Fe₂CoNi (#139)
functional: PBEsol
avg. Fermi velocity v_F: 3.036 10⁵ m/s
highest spin moment of any atom: 2.584 μB
ħω_p (directional average): 6.080 eV
in-plane Drude plasma frequency: 6.320 eV
Drude plasma energy ħω_p along the c axis: 5.571 eV
directionally averaged resistivity–mean free path product: 6.435 10⁻¹⁶ Ω m²